First-principles data

We ran RPBE + defect scattering theory on interstitial Ni in Ni5Al3 in Cmmm (with the a axis shorter than b) (remark: not checked against measurements; a host atom left its site as it relaxed) and found that its residual resistivity in the dilute limit (averaged over directions) is 24.0 μΩ cm per at.%.

When anti-post-perovskite V3PN is calculated with PBEsol + Boltzmann transport (remark: the same calculation in r2SCAN missed its lab check; the phonons aren't converged; the mean free path is too short for Boltzmann transport to be reliable), the phonon-limited resistivity at 673 K (along a) is 175 μΩ cm, the phonon-limited resistivity at 673 K (along b) is 259 μΩ cm, the phonon-limited resistivity at 673 K (along c) is 122 μΩ cm and the phonon-limited resistivity at 673 K (averaged over directions) is 168 μΩ cm.